Crystal  System  Method  Remark  Core-level Ni 2p3/2 binding-energy shift (relative to the substrate's own line) [eV]  Initial-state part of the Ni 2p3/2 shift (relative to the substrate's own line) [eV]  Final-state (screening) part of the Ni 2p3/2 shift (relative to the substrate's own line) [eV]
bare (010) surface of NiSi (space group Pnma, b < a and b < c)  surface Ni atom (bonded to 5 Si, and to C of the adsorbate; 0.2 Å above the adsorbate-free surface's top heavy atom) beside reacted Mo(CO)6 (split into C5MoO5 (on Ni and Si) and CO (on Ni)), coverage 0.89 per nm²  r²SCAN ΔSCF on r²SCAN+rVV10 geometries  its lab check passed, but had no case like this; the thin slab distorts; the surface is metastable, as it has a lower form; other products may be lower  -0.26  0.00  -0.26